Computed values

Ca2GeN2 (P42/mbc)
functional: r2SCAN meta-GGA
G: 60 GPa
Young's modulus E: 146 GPa

PO2 (R3m)
functional: r2SCAN meta-GGA
net spin moment: 0.00 μB per atom

monoclinic HgGaF5 (C2/c)
functional: DD-r2SCANH with spin-orbit coupling
lowest direct band-to-band transition energy minus band gap in DD-r2SCANH: 0.02 eV

Ni6CrO8 (Fm-3m)
functional: r2SCAN+U
remark: the magnetic order is undecided
net spin moment: 0.13 μB per atom